Calculated properties

Rb3Ga2As2 (rubidium gallium arsenide) (Immm) was studied in vdW-DF-cx, where its ρ equals 4.09 g cm⁻³, its energy above the lowest-energy combination of other phases equals -5 meV/atom and its DOS at E_F equals 0.35 per eV per atom.
Pr6Ni2N (praseodymium nickel nitride) (C2/m) was studied in DFT-r2SCAN, where its ρ equals 6.82 g cm⁻³, its energy above the lowest-energy combination of other phases equals 49 meV/atom and its DOS at E_F equals 0.88 per eV per atom.
Within rev-vdW-DF2, SSeZr (P3m1) is found to have a ρ of 4.70 g cm⁻³ and an energy above the lowest-energy combination of other phases of -1 meV/atom.
Within DFT-r2SCAN, Sr2Ge3O8 (C2/m) is found to have a ρ of 5.27 g cm⁻³, an energy above the lowest-energy combination of other phases of 51 meV/atom and a cohesive energy of 5.23 eV atom⁻¹.
tetradymite-type Bi2SeTe2 (R-3m) was studied in rev-vdW-DF2, where its ρ equals 7.59 g cm⁻³ and its energy above the lowest-energy combination of other phases equals -10 meV/atom. In experiments on it, the density is 7.5 g/cm³ (kawazulite).
Ge2HgMgP4 (I-4) was studied in DFT-r2SCAN, where its ρ equals 4.62 g cm⁻³, its energy above the lowest-energy combination of other phases equals 41 meV/atom and its cohesive energy equals 3.14 eV atom⁻¹.
Within DFT-r2SCAN, intermetallic Hf2Pd2Au (Cmcm) is found to have a ρ of 14.24 g cm⁻³, an energy above the lowest-energy combination of other phases of 33 meV/atom, a cohesive energy of 5.59 eV atom⁻¹ and a DOS at E_F of 0.50 per eV per atom.
cubic perovskite F3RbZn was studied in DFT-r2SCAN, where its ρ equals 4.98 g cm⁻³, its energy above the lowest-energy combination of other phases equals -20 meV/atom and its cohesive energy equals 3.79 eV atom⁻¹.
PSiY2 (Cmcm) was studied in DFT-r2SCAN, where its ρ equals 4.37 g cm⁻³, its energy above the lowest-energy combination of other phases equals 20 meV/atom, its cohesive energy equals 5.45 eV atom⁻¹ and its DOS at E_F equals 0.29 per eV per atom.
Bi6VO12 (bismuth vanadium oxide) (R-3) was studied in DFT-r2SCAN, where its ρ equals 8.90 g cm⁻³, its energy above the lowest-energy combination of other phases equals 103 meV/atom, its cohesive energy equals 4.19 eV atom⁻¹ and its DOS at E_F equals 0.43 per eV per atom.
Pb3SnTe4 (lead tin telluride) (P4/mmm) was studied in r2SCAN+rVV10, where its ρ equals 7.73 g cm⁻³, its energy above the lowest-energy combination of other phases equals 5 meV/atom and its cohesive energy equals 3.28 eV atom⁻¹.
Ho5CuS4 (holmium copper sulfide) (I4/m) was studied in DFT-r2SCAN, where its ρ equals 8.04 g cm⁻³, its energy above the lowest-energy combination of other phases equals 6 meV/atom and its DOS at E_F equals 0.26 per eV per atom.
Within r2SCAN+U, Ca14CdZnO16 (calcium cadmium zinc oxide) (Pmmm) is found to have a ρ of 3.83 g cm⁻³ and an energy above the lowest-energy combination of other phases of 22 meV/atom.
SrZnO2 (strontium zinc oxide) (Pnma) was studied in r2SCAN+rVV10, where its ρ equals 5.65 g cm⁻³, its energy above the lowest-energy combination of other phases equals -14 meV/atom and its cohesive energy equals 4.69 eV atom⁻¹.
HfTiZnN (hafnium titanium zinc nitride) (Cmcm) was studied in DFT-r2SCAN, where its ρ equals 9.32 g cm⁻³, its energy above the lowest-energy combination of other phases equals -14 meV/atom, its cohesive energy equals 5.53 eV atom⁻¹ and its DOS at E_F equals 0.44 per eV per atom.
Ta5Mn3 (P4/mmm) was studied in DFT-r2SCAN, where its ρ equals 14.67 g cm⁻³, its energy above the lowest-energy combination of other phases equals 13 meV/atom, its cohesive energy equals 6.23 eV atom⁻¹ and its DOS at E_F equals 0.30 per eV per atom.
Within DFT-r2SCAN, Sr2Ga7Ge (strontium gallium germanide) (P-4m2) is found to have a ρ of 5.74 g cm⁻³, an energy above the lowest-energy combination of other phases of 25 meV/atom, a cohesive energy of 3.17 eV atom⁻¹ and a DOS at E_F of 0.21 per eV per atom.
Within DFT-r2SCAN, AsNTi3 (Cmcm) is found to have a ρ of 5.83 g cm⁻³, an energy above the lowest-energy combination of other phases of -34 meV/atom, a cohesive energy of 5.74 eV atom⁻¹ and a DOS at E_F of 0.44 per eV per atom.
Within DFT-r2SCAN, Mg2SnSiAs4 (I-4) is found to have a ρ of 4.03 g cm⁻³, an energy above the lowest-energy combination of other phases of 3 meV/atom and a cohesive energy of 3.27 eV atom⁻¹.
Within DFT-r2SCAN, ZrNb3In2C2 (zirconium niobium indium carbide) (P3m1) is found to have a ρ of 7.91 g cm⁻³, an energy above the lowest-energy combination of other phases of 13 meV/atom, a cohesive energy of 6.23 eV atom⁻¹ and a DOS at E_F of 0.33 per eV per atom.
Within r2SCAN+rVV10, CuAg7 (P4/mmm) is found to have a ρ of 10.44 g cm⁻³, an energy above the lowest-energy combination of other phases of 34 meV/atom, a cohesive energy of 3.25 eV atom⁻¹ and a DOS at E_F of 0.26 per eV per atom.
Within DFT-r2SCAN, Cs2LiAl3F12 (R-3m) is found to have a ρ of 3.93 g cm⁻³, an energy above the lowest-energy combination of other phases of -25 meV/atom and a cohesive energy of 5.03 eV atom⁻¹.
ZrMn6Ge6 (P6/mmm) was studied in DFT-r2SCAN, where its ρ equals 7.74 g cm⁻³, its energy above the lowest-energy combination of other phases equals 4 meV/atom, its cohesive energy equals 4.00 eV atom⁻¹ and its DOS at E_F equals 0.27 per eV per atom.
GaO8S2Tl (P321) was studied in r2SCAN+U, where its ρ equals 4.44 g cm⁻³.
Within DFT-r2SCAN, intermetallic MnGaAl (P4/nmm) is found to have a ρ of 5.64 g cm⁻³, an energy above the lowest-energy combination of other phases of 51 meV/atom, a cohesive energy of 3.40 eV atom⁻¹ and a DOS at E_F of 0.35 per eV per atom.
HoPtBi (F-43m) was studied in DFT-r2SCAN, where its ρ equals 12.75 g cm⁻³, its energy above the lowest-energy combination of other phases equals -186 meV/atom and its DOS at E_F equals 0.02 per eV per atom.
intermetallic Pt5Cu2Sn (Pbam) was studied in DFT-r2SCAN, where its ρ equals 16.90 g cm⁻³, its energy above the lowest-energy combination of other phases equals 31 meV/atom, its cohesive energy equals 5.17 eV atom⁻¹ and its DOS at E_F equals 0.62 per eV per atom.
Within DFT-r2SCAN, MnO7TeV2 (P-1) is found to have a ρ of 4.62 g cm⁻³, an energy above the lowest-energy combination of other phases of 18 meV/atom and a cohesive energy of 5.30 eV atom⁻¹.
Nd2SnI2 (R-3m) was studied in DFT-r2SCAN, where its ρ equals 5.56 g cm⁻³ and its energy above the lowest-energy combination of other phases equals -28 meV/atom.
Within r2SCAN+rVV10, Mg4Al6O13 (magnesium aluminum oxide) (I-43m) is found to have a ρ of 2.73 g cm⁻³, an energy above the lowest-energy combination of other phases of 141 meV/atom and a cohesive energy of 6.04 eV atom⁻¹.
Within DFT-r2SCAN, Nb3N2 (niobium nitride) (Immm) is found to have a ρ of 8.23 g cm⁻³, an energy above the lowest-energy combination of other phases of 95 meV/atom, a cohesive energy of 6.83 eV atom⁻¹ and a DOS at E_F of 0.54 per eV per atom.
Sr4RhO6 (strontium rhodium oxide) (R-3c) was studied in DFT-r2SCAN, where its ρ equals 5.64 g cm⁻³, its energy above the lowest-energy combination of other phases equals -19 meV/atom and its cohesive energy equals 5.20 eV atom⁻¹.